DFT results

| Crystal | Symmetry | Theory | Electron effective mass m_n* (density of states) [m0] | Effective conduction band density of states (300 K) [per cm³] | Splitting between the lowest and second-lowest conduction bands [eV] | m_h [m0] | Hole DOS mass m_dh [m0] | Effective density of states at the valence band edge at room temperature [per cm³] |
|---|---|---|---|---|---|---|---|---|
| CsLiMgS2 | C2/m | r2SCAN+rVV10 | 0.42 | 6.7e+18 | 0.58 | 3.0 | 6.9 | 4.5e+20 |